1. FePt4 (C2/m): optB86b-vdW electronic DOS in a window of about ±0.4 eV centered on the Fermi energy 1.123 states/eV per atom, spin polarisation near the Fermi level -3.11 %, maximum site-projected spin moment 2.870 Bohr magnetons